DFT results

Formula & Symmetry & Theory & Result & measured \\
\hline
bcc tantalum & - & MACE-MPA-0 (machine-learned potential) & polycrystalline shear modulus in the Voigt-Reuss-Hill approximation 34.27 GPa; Young's modulus E in the Hill approximation 97.33 GPa; C$_{11}$ 240.6 GPa; C$_{12}$ 184.0 GPa; C$_{44}$ 38.95 GPa & shear modulus 69.2 GPa (bcc, polycrystal, 298 K), Young's modulus 186 GPa (wire), C11 267 GPa (single crystal, 300 K), C12 161 GPa (bcc), C44 81.8 GPa (single crystal, 298 K) \\
ordered Sc$_{0.5}$Al$_{0.5}$N & #123 & LDA & polycrystalline shear modulus in the Voigt-Reuss-Hill approximation 187.4 GPa; Young's modulus E in the Hill approximation 445.6 GPa; C$_{11}$ 511.5 GPa; C$_{12}$ 68.38 GPa; C$_{13}$ 140.1 GPa & - \\